Q: What does DFT-PBEsol give for Rb2NaAs [Cmcm, No. 63]?
A: The mean atomic volume is 35 Å3/atom.